r2SCAN run on chromium(III) oxychloride, atomically thin sheet, +1% in-plane uniaxial strain perpendicular to the shortest lattice vector, other dimensions fixed finished: highest spin magnetic moment among all atomic sites = 2.916 μB, elastic strain energy = 1.115 meV per atom, uniaxial stress (tension positive) = 1.912 N/m
r2SCAN run on La2GaAl2Pb (P-6m2, hexagonal), lattice fixed to that of La2GaAl2Ge finished: theoretical band gap = 0.0 eV
HSE06 run on AuPd2AgSn2 (P3m1, trigonal), lattice fixed to that of AuPd2NiSn2 finished: theoretical band gap = 0.0 eV
SevenNet-0 (machine-learned potential) run on BaMnO2 (P3121, trigonal) finished: single-crystal elastic constant C44 = 24.17 GPa, Voigt-Reuss-Hill Poisson ratio ν_VRH = 0.344, polycrystalline longitudinal elastic wave velocity vl = 4.389 km/s, shear sound speed (polycrystalline) = 2.143 km/s, ΘD (elastic) = 270.5 K
PBEsol run on Rb2N2F (C2/m), on the lattice of K2N2F finished: D(E) averaged from about 0.2 eV below to about 0.2 eV above EF = 0.400 states/eV per atom
PBEsol run on SnPbSi4CGe5 (R3) finished: D(E) averaged from about 0.4 eV below to about 0.4 eV above EF = 0.221 states/eV per atom
LDA run on CdAsP (C2, monoclinic) (remark: doubtful: it includes the strain energy of another functional's geometry) finished: formation energy from the elements = 0.1 eV per atom
evGW0@r2SCAN run on LiSc2OsO6 (P21/c, monoclinic), +1% biaxial strain parallel to (001) finished: theoretical band gap = 2.2 eV
r2SCAN run on TiSnS2Se2 (C2/m, monoclinic), (100) plane strained biaxially by +1.6%, remaining dimensions unchanged finished: D(E) averaged from about 0.2 eV below to about 0.2 eV above EF = 0.202 states/eV per atom
HSE06 run on MgGa2SSe3 (P1), +1% uniaxial strain along [001] finished: ⟨ε⊥⟩ = -0.254 %
vdW-DF2 run on Zr2HfS4Se2 (Cm, monoclinic) finished: theoretical band gap = 0.8 eV
PBEsol run on HfV2SiC4 (P3m1, trigonal), external pressure of 16 GPa finished: theoretical band gap = 0.0 eV
Stillinger-Weber (force field) run on Cd2HgZnSe4 (Ima2, orthorhombic) finished: bulk modulus B = 57 GPa
PET-MAD-S 1.6 (machine-learned potential) run on Nb3W7 (C2/m, monoclinic) finished: atomic volume = 17 Å3/atom
GAM run on PtNb2S6 (C2/m, monoclinic) (remark: doubtful: it includes the strain energy of another functional's geometry) finished: formation energy from the elements = -0.5 eV per atom
r2SCAN run on Ta5NbS8 (Pm, monoclinic), external pressure of 3 GPa finished: atomic volume = 19 Å3/atom
r2SCAN run on copper(II) oxide (P42/mmc, tetragonal), (110) plane strained biaxially by +2.25%, remaining dimensions unchanged finished: average nearest-neighbor distance = 1.968 angstrom, shortest bond length from Cu to its first coordination sphere = 1.968 angstrom, longest Cu bond length in the first coordination shell = 1.968 angstrom
PBEsol run on BaMg2Ni3 (P4/mmm, tetragonal) finished: lowest zone-center optical phonon frequency (negative if imaginary) = 49.32 1/cm
HSEsol run on Pb4ZnSeTe4 (R3m) finished: theoretical band gap = 0.5 eV
SevenNet-l3i5 (machine-learned potential) run on Mg2Rh2Ga3 (C2/m) (remark: doubtful: it relaxed to a cell whose proportions differ from the given one's by over 8%) finished: arithmetic mean of the Voigt and Reuss shear moduli = 18.18 GPa, E_VRH = 51.21 GPa, Voigt-Reuss-Hill Poisson ratio ν_VRH = 0.408, polycrystalline longitudinal elastic wave velocity vl = 4.281 km/s, shear sound speed (polycrystalline) = 1.684 km/s, ΘD (elastic) = 220.3 K
PBEsol+SOC run on Mn3Sn (P63/mmc, hexagonal), external pressure of 6 GPa finished: total magnetic moment per atom = 1.2 μB per atom
LDA run on Bi3GaS3Te3 (Pm, monoclinic), -1.2% biaxial strain parallel to (001) finished: theoretical band gap = 0.4 eV
PBEsol run on FeNi2B (Pnma, orthorhombic), +1.5% biaxial strain parallel to (001) finished: total magnetic moment per atom = 0.7 μB per atom
GFN1-xTB (tight binding) run on RhCu7 (Fm-3m, cubic), (001) plane strained biaxially by +2%, remaining dimensions unchanged finished: elastic strain energy = 7.090 meV per atom, average in-plane stress (tensile positive) = 3.294 GPa